DFT results

With HSE06+BSE, we obtain for cubic double perovskite Ba$_{2}$BiO$_{6}$Ta (at 5 GPa) a refractive index at 589 nm including excitonic effects of 2.382.

Calculations on tetragonal Mo$_{2}$NbW$_{5}$ in P4$_{2}$/mmc with hybrid DFT (HSE06) (remark: doubtful: it includes the strain energy of another functional's geometry) yield a ΔE$_{f}$ of -0.04 eV/atom.

With SevenNet-0 (machine-learned potential), we obtain for hexagonal W$_{2}$Zr in P6$_{3}$/mmc (lattice parameters set to TiW$_{2}$ values) a Voigt–Reuss–Hill shear modulus of 46.11 GPa, a modulus of elasticity (Hill average) of 131.2 GPa, a single-crystal elastic constant C11 of 349.5 GPa, a single-crystal elastic constant C12 of 253.1 GPa, a single-crystal elastic constant C13 of 246.7 GPa and a single-crystal elastic constant C33 of 355.4 GPa.

Calculations on orthorhombic Bi$_{2}$HfSb in Cmc2$_{1}$ with AM05 yield a mean atomic volume of 26.3 A^3/atom.

With DFT (PBEsol), we obtain for NaCl-type cobalt mononitride a mean atomic volume of 7.7 A^3/atom.

With DFT (r2SCAN), we obtain for VS2 in P42/mnm (remark: doubtful: the cell is unstable against strain in DFT) a single-crystal elastic constant C11 of 79.95 GPa, a single-crystal elastic constant C12 of 178.0 GPa, a single-crystal elastic constant C13 of 62.26 GPa, a single-crystal elastic constant C33 of 184.5 GPa and a single-crystal elastic constant C44 of 74.55 GPa.

Measurements on Sc2O3 (Ia-3) find a formation enthalpy of -1909.9 kJ/mol (298 K). With DFT-LDA, we obtain for orthorhombic Sc$_{2}$O$_{3}$ (scandium oxide) in Pbcn (remark: doubtful: it includes the strain energy of another functional's geometry) a ΔE$_{f}$ of -4.01 eV/atom.

Calculations on K2LaSbTe3S in Pm with PET-OMat-S+D3(BJ) (machine-learned potential) yield a compression modulus of 28 GPa.